Simulation summary

* one H2 molecule on free-standing nanoporous graphene (one C6 ring removed, 6 pore-edge C atoms replaced by N), dissociated and chemisorbed: r2SCAN+rVV10 (remark: one such state, which may not be the lowest) distance of its centre of mass from the sheet's mid-plane 0.00 Å, lateral distance of its centre of mass from the defect's centre 1.54 Å, Bader charge of the molecule's atoms together 1.02 e, shortest distance from the molecule's H to the sheet's N 1.01 Å, H-H distance between the molecule's formerly bonded atoms 2.085 Å, largest displacement of an atom of the sheet 0.08 Å
* one NH3 molecule on free-standing monolayer h-BN with a triangular nine-atom hole (six B and three N) whose 9 rim atoms each carry one H, at the penetration transition state: r2SCAN+rVV10 distance of its centre of mass from the sheet's mid-plane 0.24 Å, lateral distance of its centre of mass from the defect's centre 0.27 Å, acute angle between the line from the molecule's N to the mean of its H and the sheet's normal 60 degrees, Bader charge of the molecule 0.02 e, shortest distance from the molecule's N to the sheet's H 2.13 Å, shortest distance from the molecule's H to the sheet's H 2.02 Å